PBEsol ΔSCF on r²SCAN+rVV10 geometries gives a surface Co atom (bonded to 9 Co, and to Cl of the adsorbate; 0.1 Å above the adsorbate-free surface's top heavy atom; one of 6 alike) beside reacted Cl2 (split into 2 × Cl (on Co)) on uncovered (0001) face of cobalt (coverage 1.19 × 10¹⁴ cm⁻²) (remark: other products may be lower; about the mean of a spin-split line) a Co 2p3/2 core-level shift with respect to the substrate line of -0.21 eV. PBEsol ΔSCF on r²SCAN+rVV10 geometries gives a surface Co atom (bonded to 7 Si, and to Si of the adsorbate; 0.4 Å below the adsorbate-free surface's top heavy atom) beside reacted SiMe2Cl2 (split into C2H6ClSi (on Co) and Cl (on Co and Si)) on clean CoSi2(111) surface with Si–Co–Si trilayer termination (coverage 0.91 × 10¹⁴ cm⁻²) (remark: its lab check passed, but had no case like this; other products may be lower) a Co 2p3/2 core-level shift with respect to the substrate line of 0.01 eV.